## bare Ru(0001) vs. hydroxylated monoclinic ZrO<sub>2</sub>(-111) (4.5 bridging OH nm⁻²), initial uptake of RuO4 with no inhibitor, precursor pressure of 10 Pa
transition-state theory on optB88-vdW//r²SCAN+rVV10 (no better than guessing on published processes) results
remark: r2SCAN+rVV10 missed its lab check on sticking probabilities; first steps on ideal surfaces, not a film's selectivity; the limits are for a further step that takes 1 s or no time; this approach missed its lab check on selectivity; uptake on Ru(0001) may be too high
lower limit of log10 of the uptake rate on Ru(0001) over that on ZrO2 (150 °C): 0.0
lower limit of log10 of the uptake rate on Ru(0001) over that on ZrO2 (250 °C): 1.8
lower limit of log10 of the uptake rate on Ru(0001) over that on ZrO2 (350 °C): 2.1
upper limit of log10 of the uptake rate on Ru(0001) over that on ZrO2 (150 °C): 5.5
upper limit of log10 of the uptake rate on Ru(0001) over that on ZrO2 (250 °C): 7.7
upper limit of log10 of the uptake rate on Ru(0001) over that on ZrO2 (350 °C): 9.2